- TiTa in P4/nmm: DFT (PBEsol) shear modulus 45 GPa, Young's modulus 122 GPa
- ScHfPd6 in P4/mmm: r2SCAN meta-GGA shear modulus 83 GPa, Young's modulus 216 GPa
- MgCu2 in P63/mmc: r2SCAN meta-GGA shear modulus 40 GPa, Young's modulus 107 GPa; vs experimental value: MgCu2 (Fd-3m): shear modulus = 36 GPa (Voigt average from measured stiffnesses)
- Co21Al2B6 in Fm-3m: r2SCAN meta-GGA shear modulus 93 GPa, Young's modulus 246 GPa
- Pt7Sn in Fm-3m: r2SCAN meta-GGA shear modulus 49 GPa, Young's modulus 137 GPa
- Sc2Mo in P4/nmm: DFT (PBEsol) shear modulus 41 GPa, Young's modulus 106 GPa
- TiV2O4 in P-1: r²SCAN+U shear modulus 91 GPa, Young's modulus 231 GPa
- beta1-NdMg3: r²SCAN+rVV10 shear modulus 31 GPa, Young's modulus 74 GPa